When an O vacancy near the interface of monoclinic-phase HfO2(001) on an amorphous SiO2 layer (1.7 Å into the monoclinic HfO2 from interface 2, at a site bonded to 3 Hf) is calculated with HSE (remark: one site in one model; this method missed its lab check), the E_opt(+1→0) above the valence-band top of monoclinic HfO2 is 5.24 eV, the lattice relaxation energy following the vertical +1 → 0 transition is 1.10 eV, the E_opt(0→+1) above the valence-band top of monoclinic HfO2 is 2.99 eV, the lattice relaxation energy following the vertical 0 → +1 transition is 1.15 eV and the configuration-coordinate difference ΔQ between the +1 and 0 charge states is 3.6 amu^½ Å.